DFT results

| Crystal | Symmetry | Case | Functional | ΔHf [eV/atom] |
|---|---|---|---|---|
| triclinic MnV2TeO7 | No. 2 | - | r2SCAN+U | -2.1 |
| Sr(O1−xNx)2 (x = 0.25) | No. 139 | random solid solution | r2SCAN | -1.6 |
| In0.5Al0.5N | P63mc | random alloy | r2SCAN | -0.8 |
| orthorhombic Sr2Ti2O5 | No. 74 | - | r2SCAN | -3.2 |
| orthorhombic Ti5CN4 | No. 71 | - | r2SCAN | -1.8 |
| hexagonal Sc6RhTe2 | No. 189 | - | r2SCAN | -0.9 |
| GdxY1−xNbO4 (x = 0.5) | No. 15 | random solid solution | r2SCAN | -3.4 |
| CsPd2Bi2 | C2/m | - | r2SCAN+rVV10 | -0.4 |
| orthorhombic VO(AsO4) | No. 62 | - | r2SCAN | -1.9 |
| rhombohedral TiTeS | No. 166 | - | r2SCAN+rVV10 | -1.2 |
| trigonal CaAs2O6 | No. 162 | - | r2SCAN | -1.9 |
| (AlxDy1−x)2O3 (x = 0.979) | No. 167 | random solid solution | r2SCAN | -3.3 |
| NixCu1−xO (x = 0.75) | No. 225 | random solid solution | r2SCAN+U | -1.1 |
| Sc2Ge1.8Si0.2O7 | No. 12 | random solid solution | r2SCAN | -2.8 |
| Hg0.257Zn0.743Se | F-43m | random alloy | r2SCAN+rVV10 | -0.7 |
| Sc2S1.9Se1.1 | No. 70 | random solid solution | r2SCAN | -2.1 |